Computed values

crystal	symmetry	functional	remark	result	measured
tetragonal Fe1 Ru8	I4/mmm, tetragonal	r²SCAN	-	ρ$_{calc}$ 11.86 g/cm³; E$_{compound}$ − E$_{competing}$ phases 131 meV/atom; E$_{coh}$ 5.98 eV atom⁻¹; density of states at the Fermi level 0.96 per eV per atom	-
orthorhombic In1 Pr1 Ra2 Se5	Cmc2$_{1}$, orthorhombic	HSE06 with spin-orbit coupling where it matters, averaged at 300 K	without spin-orbit coupling	average effective mass of holes with the HSE06 hybrid functional 0.84 m_0	-
hexagonal O8 Si1 Sn6	P6$_{3}$mc, hexagonal	HSE	-	calculated smallest valence-to-conduction band separation at the same k-point 2.43 eV; bandgap calculated with spin–orbit coupling (SOC) 2.41 eV	-
NaLi2Ag2	P4/mmm	G0W0 from r2SCAN	-	G0W0 electron lifetime at 2 eV 4.3 fs; inelastic mean free path of electrons at 2 eV from one-shot GW 3.8 nm; inelastic mean free path of electrons at 5 eV from one-shot GW 1.04 nm; G0W0 quasiparticle lifetime of holes 2 eV below the Fermi level 3.7 fs; inelastic scattering length of holes at 2 eV in the G0W0 approximation 3.1 nm	-
L21 Ru$_{2}$FeSi	-	GGA-PBEsol	-	largest site-resolved magnetic moment 2.85 μB; spontaneous magnetization 0.87 T; absolute value of the spin polarization at E$_{F}$ 55 %; min(E$_{non}$-FM) − E$_{FM}$ 60 meV per magnetic atom	ordered moment 3.7 μB (Heusler, L21/B2, for Fe, 4.2 K)
orthorhombic Ga3 Rh1 Sc1(102) slab	Pnma, orthorhombic	r²SCAN	-	vacuum work function 3.87 eV	-
rhombohedral Cr1 F3	R$\bar{3}$c, rhombohedral	r2SCAN+U	-	atomic volume 11.6 A^3/atom	-
triclinic Cu2 Mg1 O8 P2	P1, triclinic	Boltzmann equation in r2SCAN+U	without scattering by spins	r2SCAN+U Boltzmann-transport phonon thermal conductivity anisotropy factor (highest/lowest direction) at T = 300 K 1.78; lattice thermal conductivity along the least conductive direction at 300 K (BTE, r2SCAN+U) 4.28 W/m-K; average κ$_{lat}$ (r2SCAN+U, 300 K) 6.17 W/m-K	-